PBEsol ΔSCF on r²SCAN+rVV10 geometries predicts that a C atom (bonded to 3 H and C; one of 6 alike) of intact adsorbed W(NtBu)2(NMe2)2 on adsorbate-free Ir (111) facet (surface coverage 0.63 nm⁻²) (remark: not checked against measurements; a charge-transfer final state, so the main line may lie higher) has a core-level C 1s binding-energy shift (relative to C bonded to 3 H and C in gaseous W(NtBu)2(NMe2)2, after adding the adsorbate-free surface's work function) of 0.62 eV.
r²SCAN ΔSCF on r²SCAN+rVV10 geometries predicts that a C atom (bonded to 2 H and 2 C; one of 2 alike) of intact adsorbed Ru(EtCp)2 on clean Cu2O(111) surface (surface coverage 0.81 nm⁻²) (remark: not checked against measurements; another termination may be more stable; the surface is metastable, as it has a lower form) has a core-level C 1s binding-energy shift (relative to C bonded to 2 H and 2 C in gaseous Ru(EtCp)2) of -0.17 eV, an initial-state part of the C 1s shift (relative to C bonded to 2 H and 2 C in gaseous Ru(EtCp)2) of 1.18 eV and a final-state (screening) part of the C 1s shift (relative to C bonded to 2 H and 2 C in gaseous Ru(EtCp)2) of -1.35 eV.